DFT results

We ran Boltzmann equation in PBEsol on PbIn2S4 (Pnma) (temperature: 300) and found that its average phonon linewidth-to-frequency ratio at 300 K from the Boltzmann transport equation with PBEsol is 10.5 %.
When lanthanum oxyselenide (P-3m1) is calculated with GGA-PBEsol, the average phonon linewidth-to-frequency ratio at 300 K from the Boltzmann transport equation with PBEsol is 1.7 %, the PBEsol lattice thermal conductivity along the least conductive direction at 300 K is 8.94 W/(m K), the PBEsol lattice thermal conductivity anisotropy κ<sub>max</sub>/κ<sub>min</sub> at 300 K is 1.2, the lattice thermal conductivity along the most conductive direction at 300 K from the Boltzmann transport equation with PBEsol is 10.92 W/(m K), the phonon mean free path at 50% cumulative lattice thermal conductivity at 300 K (BTE, PBEsol) is 42.8 nm and the κ<sub>l</sub>,avg (300 K, isotopically pure, BTE, PBEsol) is 10.43 W/(m K).